{"compound": "α-quartz SiO2", "system": "(0001) surface, 7.4 Å film", "method": "HSE06@PBE", "calculated band gap [eV]": 5.41, "expt.": "bulk SiO2 (quartz, P3121): band gap 9.0 eV (approximate)"}